At the WC level, CaRuZn2 intermetallic (P4/mmm) shows a density of states N(E) averaged over approximately E_F ± 0.2 eV of 0.504 states/eV per atom and an average Fermi velocity of 2.978 10⁵ m/s.

According to GGA-PBEsol, Mg3CuZn2 (P4/mmm) has a mean atomic volume of 16 Å^3/atom.